| crystal | case | theory | remark | result |
|---|---|---|---|---|
| K adatom on a free-standing h-BN monolayer with a 21.8° 5-7 grain boundary with N-N bonds | TS for passing through the sheet | r2SCAN+rVV10 | - | height above the sheet's mid-plane -0.19 Å; Bader charge of K 0.79 e; Hirshfeld moment of K 0.06 μB; net spin moment 1 μB; shortest K-N distance 2.26 Å; shortest K-B distance 2.50 Å |
| In adatom on monolayer 1H-MoS2 (free-standing, one S vacancy in the upper face) under 4% biaxial tension | at the site where it settles coming from above | r2SCAN+rVV10 | this method missed its lab check | height above the sheet's mid-plane 2.18 Å |
| one molybdenum atom on an unsupported 1H-phase MoSe2 monolayer with one selenium vacancy on the upper side | adatom site after deposition from below | r2SCAN+rVV10 | this method missed its lab check | height above the sheet's mid-plane -3.26 Å |
| single Cd atom on defective monolayer h-BN (free-standing, single N vacancy) | adatom site after deposition from below | r2SCAN+rVV10 | this method missed its lab check | height above the sheet's mid-plane -2.74 Å |
| one Ta atom on free-standing monolayer 1H-NbS2 with one S vacancy in the upper face | at its deepest site | rev-vdW-DF2 | - | height above the sheet's mid-plane -0.60 Å; Bader charge of Ta 1.58 e; Hirshfeld moment of Ta 0.00 μB; net spin moment 0 μB; shortest Ta-S distance 2.33 Å; shortest Ta-Nb distance 2.77 Å |
| one Ru atom on free-standing monolayer 1T-PtSe2 with one Pt vacancy | where it lands from below | r2SCAN+rVV10 | this method missed its lab check | height above the sheet's mid-plane 0.18 Å |
| one W atom on a substrate-free 1T-TiS2 single layer with an isolated S vacancy in the upper atomic plane of S | in its most strongly bound position | r2SCAN+rVV10 | - | height above the sheet's mid-plane -0.05 Å; Bader charge of W 1.42 e; shortest W-S distance 2.31 Å; shortest W-Ti distance 2.69 Å |
| one Co atom on free-standing monolayer 1T-PtSe2 with one Se vacancy in the upper face | where it lands from below | r2SCAN+rVV10 | this method missed its lab check | height above the sheet's mid-plane -1.20 Å |
| single Re atom on unsupported 1H-phase WSe2 monolayer with one W atom removed | adatom site after deposition from below | r2SCAN+rVV10 | this method missed its lab check | height above the sheet's mid-plane 0.00 Å |
| one W atom on free-standing monolayer h-BN with a Stone-Wales defect | at its deepest site | r2SCAN+rVV10 | the atom heals the defect | height above the sheet's mid-plane 2.73 Å; Bader charge of W 0.08 e; Hirshfeld moment of W 5.57 μB; net spin moment 6 μB; shortest W-N distance 2.73 Å; shortest W-B distance 3.07 Å |
| one Ir atom on a substrate-free 1T-ZrS2 single layer with an isolated S vacancy in the upper atomic plane of S | adatom site after deposition from below | r2SCAN+rVV10 | this method missed its lab check | height above the sheet's mid-plane -1.42 Å |
| one Mo atom on free-standing monolayer 1H-MoS2 with a vacancy of one Mo and three of its S neighbours (cut from the upper face) | where it lands from below | r2SCAN+rVV10 | this method missed its lab check | height above the sheet's mid-plane -0.11 Å |